{"formula": "Y2SnC", "sg": "P63/mmc", "case": "(11-20) surface, 9.0 Å film", "xc": "DFT-PBEsol", "surface energy [J/m²]": 1.3}
{"formula": "ScCrS3", "sg": "R-3", "case": "Ca substituting for Sc, 1 in 6", "xc": "DD-r2SCANH", "computed widest gap near the Fermi level [eV]": 1.395, "computed gap between filled and empty levels [eV]": 0.032, "net spin moment of the cell [μB]": 17, "largest spin moment on one atom [μB]": 2.928}
{"formula": "RhCrAs", "sg": "P31m, No. 157", "case": "copper-for-chromium substitution, 1 in 9", "xc": "DFT-PBEsol", "remark": "not the ground state", "density of states within about 0.4 eV of the Fermi level [states/eV per atom]": 0.781, "spin polarisation near the Fermi level [%]": 27.34, "net spin moment of the cell [μB]": 26.75, "largest spin moment on one atom [μB]": 3.170}
{"formula": "Ga₄In₂Te₅Se", "sg": "Cm, No. 8", "xc": "rVV10", "bulk modulus [GPa]": 24}
{"formula": "IrPd7", "sg": "Fm-3m", "case": "neutral Ir vacancy, 32-atom cell", "xc": "DFT-PBEsol", "density of states within about 0.4 eV of the Fermi level [states/eV per atom]": 1.671}
{"formula": "Sc4SeS3", "sg": "P63/mmc", "case": "neutral Sc vacancy (next to 3 S and 3 Se), 48-atom cell", "xc": "r2SCAN-L", "density of states within about 0.4 eV of the Fermi level [states/eV per atom]": 0.475}
{"formula": "Ga₄InP₂Sb₃", "sg": "R3m, No. 160", "xc": "DFT (LDA)", "remark": "doubtful: it includes the strain energy of another functional's geometry", "energy of formation [eV per atom]": -0.2}
{"formula": "GaIn₅P₄Sb₂", "sg": "C222, No. 21", "case": "neutral antisite antimony on the phosphorus sublattice, 24-atom cell, from the pure elements", "xc": "DFT (LDA)", "remark": "doubtful: it includes the strain energy of another functional's geometry", "defect formation energy [eV]": 0.2}